DFT results

MnNa2F6 (space group P-31m), FM | WC | formation energy: -2.57 eV/atom
Li2Al2SeS3 (space group Fmm2), P1 order with 67% unlike pairs | PBEsol (remark: doubtful: it relaxed to a cell whose proportions differ from the given one's by over 8%) | total energy with respect to the C2-ordered phase: 21.71 meV per atom
PrSeCl (space group P4/nmm) | PBEsol (remark: without LO-TO splitting) | highest-frequency Γ mode without LO–TO splitting: 276 cm-1
In4Se3 (space group R-3m), constrained to the Bi4Se3 lattice | rSCAN | electronic density of states near the Fermi level (within about 0.2 eV): 0.324 states/eV per atom
In2AgBa2O6 (space group C2/m) | PBEsol | volume per atom: 19.7 A^3/atom
C10H6Br2AgI4N2 (space group P-1) | HSE06+D3(BJ) (remark: doubtful: it includes the strain energy of another functional's geometry) | formation energy: 0.02 eV/atom
Fe6CAs2 (space group P-31m), at 10 GPa | PBEsol+DMFT | computed energy band gap: 0.00 eV
Hg3CdTe4 (space group Pmn2_1) | PBEsol | volume per atom: 34.5 A^3/atom
HgNa2SiS3Se (space group Cm) | r²SCAN | volume per atom: 23.4 A^3/atom
Rh2Nb (space group I4/mmm) | r²SCAN | bulk modulus B0: 236 GPa
Mg2ZnSnO4 (space group C2/m) | mBEEF | formation energy: -1.90 eV/atom
AgRbC2N2 (space group R-3m) | PBEsol (remark: without LO-TO splitting) | highest-frequency Γ mode without LO–TO splitting: 2188 cm-1